- Ir/Co3/Pt1/Cu2: DFT-PBEsol magnet + cap strain energy 2.35 J m⁻²